DFT results

[r2SCAN+U] W2Y2O7 in C2/m: theoretical density = 7.98 g/cm3, decomposition energy ΔEd (compound minus competing phases) = 52 meV/atom
[r2SCAN meta-GGA] TcTa2K3O8F in Cmmm: modulus of rigidity = 118 GPa, E-modulus = 293 GPa
[r2SCAN+U+rVV10] FeAgBr4 in P-42c: theoretical density = 4.27 g/cm3, decomposition energy ΔEd (compound minus competing phases) = 40 meV/atom
[r2SCAN+U] MgCaO2 in C2/c: volume per atom = 11.7 A^3/atom
[r2SCAN meta-GGA] Cu3Ni2 in P-3m1, (0001) facet: work function = 4.96 eV
[HSE06 hybrid DFT] B2SO6 in Ibam: calculated smallest direct gap = 8.87 eV, theoretical density = 2.84 g/cm3, decomposition energy ΔEd (compound minus competing phases) = 42 meV/atom
[r2SCAN+rVV10] SnZn3Se5 in P-421m: volume per atom = 24.6 A^3/atom
[r2SCAN+rVV10] Sr2AuBi in Fm-3m, (111) surface: IP = 2.91 eV